Task: estimate the r²SCAN result for NaC4 in Immm.
Answer: V/N 15.8 Å³ per atom

Task: estimate the r2SCAN+rVV10 result for W3Ta2Si10 in I4/mmm.
Answer: bulk modulus 220 GPa